DFT results

compound; symmetry; system; method; result
Ca2SnO4; Pbam; +3% biaxial strain in the (001) plane; hybrid DFT (HSE06); "longest distance from Ca to its first shell of neighbours 2.866 Å; strain normal to the (001) plane -1.452 %"
triclinic CaGe2O5; -; +2% equibiaxial strain in (010); hybrid DFT (HSE06); "longest distance from Ca to its first shell of neighbours 3.138 Å; strain normal to the (010) plane -1.065 %"
orthorhombic BaCaTi2O6; Amm2, orthorhombic; -; DFT (r2SCAN); longest distance from Ca to its first shell of neighbours 2.868 Å
monoclinic BaCa3Sn2Sb4; C2, monoclinic; at 4 gigapascals; DFT (r2SCAN); "longest distance from Ca to its first shell of neighbours 3.439 Å; change in volume -7.736 %"